First-principles data

crystal, symmetry, case, method, result
MgAu2Zn, I-4m2, -, r2SCAN, states at the Fermi level 0.19 per eV per atom
Ba3CoON2, P4/mmm, -, r2SCAN, volume 21.8 Å³/atom
Na2CeAcS4, P2/m, -, r2SCAN+rVV10, distance to the next valence band of its spin 1.91 eV; distance to the valence top of the other spin 1.95 eV
BaCr2Nb2O11, C2, -, r2SCAN+U, hole mass (at 15° from a) 6.1 m_e; hole mass (along b) 18 m_e; hole mass (at 15° from the normal to the ab plane) 25 m_e
Y3Sc4, Immm, -, r2SCAN, plasma frequency 1.90 eV; rms Fermi velocity 1.99 ×10⁵ m/s; resistivity times mean free path 29.5 ×10⁻¹⁶ Ω m²; lowest plasma frequency 1.46 eV; highest plasma frequency 2.09 eV; resistivity times mean free path along best axis 24.1 ×10⁻¹⁶ Ω m²
Tb4CoCd, F-43m, -, r2SCAN, interband ε2 (3 eV) 12; interband ε2 (5 eV) 4.8
Rb5Nb2S4Br9, Immm, -, r2SCAN with spin–orbit coupling, valence spin splitting 0.00 meV; valence spin splitting coefficient α 0.00 eV Å; conduction spin splitting 0.00 meV; conduction spin splitting coefficient α 0.00 eV Å
C10H15N3OS, P-1, -, r2SCAN+rVV10 shifted to the HSE06 gap, refractive index at long wavelengths 1.73; electronic permittivity 3.00; refractive index at 589 nm 1.77; birefringence at long wavelengths 0.297; birefringence at 589 nm 0.339; Abbe number 23
VPd5Cu2, Pbam, -, r2SCAN, largest spin moment within a sphere 1.54 μB; best other order less best altermagnet -4.5 meV per magnetic atom
Tl9BiTe6, I4/m, -, r2SCAN+rVV10, mean Bader basin volume (Tl) 29.2 Å³; mean Bader basin volume (Bi) 26.3 Å³; mean Bader basin volume (Te) 38.3 Å³
TiCoPdCu, P4mm, -, r2SCAN, nearest neighbours (Co–Cu) 2.52 Å; nearest neighbours (Ti–Co) 2.56 Å; nearest neighbours (Pd–Cu) 2.62 Å
Sc6Ge2Te3S, C2/m, -, r2SCAN, mean interband ε2 from 800 to 2500 nm 8.2
CrFeAl2, Fm-3m, -, r2SCAN, log moment slope with log volume 1.32; hydrostatic bulk modulus 126 GPa
MnGa2I4Br4, C2/m, -, HSE06, sizes of the largest moments within atomic spheres (Mn) 4.56 μB
Ba3CaP2N6, P-3m1, -, r2SCAN, mean Bader charge (Ba) 1.50 e; mean Bader charge (Ca) 1.56 e; mean Bader charge (P) 3.12 e; mean Bader charge (N) -2.05 e
Cu3GaGe, Pmmn, -, r2SCAN, reflectance (450 nm) 68 %; reflectance (550 nm) 74 %; reflectance (633 nm) 74 %; reflectance (650 nm) 74 %
Ba2In2Ge, C2/m, -, r2SCAN, mean interband ε2 from 800 to 2500 nm 17
CsMg2Zn2P3, Pmmm, -, r2SCAN shifted to the HSE06 gap, refractive index at 589 nm (along a) 3.12; refractive index at 589 nm (along b) 3.17; refractive index at 589 nm (along c) 3.04
Cu6FeGeSe8, F-43m, -, r2SCAN, log moment slope with log volume 1.09; hydrostatic bulk modulus 71.6 GPa
Y2(SO4)3, Pbcn, -, r2SCAN, electron mass (along a) 2.3 m_e; electron mass (along c) 7.3 m_e; electron mass (along b) 8.3 m_e
C2H10Ga2Ge4N2O12, P-1, -, r2SCAN+rVV10, elastic constant (C24) 3.4 GPa; elastic constant (C25) 5.3 GPa; elastic constant (C26) 3.7 GPa; elastic constant (C34) -6.7 GPa; elastic constant (C35) 37.4 GPa; elastic constant (C36) 6.3 GPa
Ba3Ge2As4, C2/c, -, r2SCAN+rVV10, formation energy -0.88 eV/atom
ScZrGe, I4/mmm, -, r2SCAN, formation energy -0.73 eV/atom
Ti5Ta2Nb4, C2/m, -, r2SCAN, nearest neighbours (Ta–Nb) 2.76 Å; nearest neighbours (Ti–Nb) 2.79 Å; nearest neighbours (Ti–Ti) 2.84 Å
AgTa3O8, P21/c, -, r2SCAN, volume 12.5 Å³/atom
AgHg2BS4, Pmn21, -, r2SCAN, electron density of states mass 0.15 m_e; effective density of conduction states at 300 K 1.4e+18 per cm³; distance to the next conduction band 0.76 eV; hole mass 1.2 m_e; hole density of states mass 1.9 m_e; effective density of valence states at 300 K 6.4e+19 per cm³
GaAl(PO4)2, C2, -, r2SCAN shifted to the HSE06 gap, refractive index at 589 nm (nearly perpendicular to the bc plane) 1.51; refractive index at 589 nm (along b) 1.52; refractive index at 589 nm (at 3° from c) 1.52
Cs2FeBr4, P-1, -, r2SCAN+U+rVV10, energy above hull 22 meV/atom; density 4.06 g/cm³
LaTiSbO6, Pna21, antimony-121 Mössbauer spectra, r2SCAN, isomer shift against InSb (Sb) 8.36 mm/s; quadrupole coupling (Sb) 1.10 mm/s; field gradient Vzz (Sb) -2.50 ×10²¹ V/m²; field gradient's asymmetry (Sb) 0.88
Li2PbSnSeS3, Cm, -, r2SCAN, mean electron effective mass 0.55 m_e
Ba2CaH6, P-3m1, -, r2SCAN shifted to the HSE06 gap, onset of direct absorption at 1 per μm 3.42 eV; calculated onset above band gap 0.37 eV; onset of direct absorption at 10 per μm 3.70 eV; direct absorption at 589 nm 0.00 per μm; efficiency of an ideal solar cell 0.5 μm thick by direct absorption 1.4 %
MnCu4Al, Cmmm, -, r2SCAN, colour CIELAB (L*) 77; colour CIELAB (a*) 3; colour CIELAB (b*) 4; colour CIELAB (C*) 6